InGaZnO4 in the amorphous state, Ga atom (bonded to 5 O; 3.92 Å from the defect) at an O vacancy (charge 0; the missing O was bonded to 1 Ga and 2 Zn; nearest metals Ga at 1.5 Å, Zn at 1.5 Å, Zn at 2.2 Å, Ga at 3.2 Å and Ga at 3.6 Å) / HSE06 on r2SCAN geometries (remark: such values missed their lab check; a learned potential made the glass) / ⁷¹Ga QCC (C_Q): 21.6 MHz